First-principles data

| Formula | System | Functional | Remark | (+1/-2) charge transition level above the VBM of In<sub>0.5</sub>Ga<sub>0.5</sub>As [eV] |
|---|---|---|---|---|
| V_In defect in the vicinity of the interface between Al<sub>2</sub>O<sub>3</sub> and the As-terminated (001) surface of In<sub>0.5</sub>Ga<sub>0.5</sub>As | depth 2.3 Å in In<sub>0.5</sub>Ga<sub>0.5</sub>As from interface 2, the lower (001) In<sub>0.5</sub>Ga<sub>0.5</sub>As face, As-terminated, in contact with Al<sub>2</sub>O<sub>3</sub>, bonded to 4 As | TASK | one site in one model; the defect moves or rebonds away from this site; includes a wider rearrangement of the stack; the same calculation in HSE06 missed its lab check | 0.59 |